Simulation summary

With binary-encounter-Bethe (BEB) theory on Hartree-Fock orbitals with an ωB97M-V threshold, we obtain for gaseous Sn(OH)(acac) (name: (acetylacetonato)(hydroxo)tin) (remark: not checked against measurements) a total electron ionization cross section at 10 eV of 0.256 Å², a total electron ionization cross section at 12 eV of 0.955 Å², a total electron ionization cross section at 15 eV of 2.39 Å², a total electron ionization cross section at 20 eV of 5.92 Å², a total electron ionization cross section at 30 eV of 11.7 Å² and a total electron ionization cross section at 50 eV of 17.0 Å².
Calculations on gaseous FeCl2(CO)2 (name: dicarbonyldichloroiron) with binary-encounter-Bethe (BEB) theory on Hartree-Fock orbitals with an ωB97M-V threshold (remark: not checked against measurements; Hartree-Fock's electronic state may differ from DFT's) yield a total electron ionization cross section at 10 eV of 0.0864 Å², a total electron ionization cross section at 12 eV of 0.447 Å², a total electron ionization cross section at 15 eV of 2.08 Å², a total electron ionization cross section at 20 eV of 4.68 Å², a total electron ionization cross section at 30 eV of 8.96 Å² and a total electron ionization cross section at 50 eV of 12.9 Å².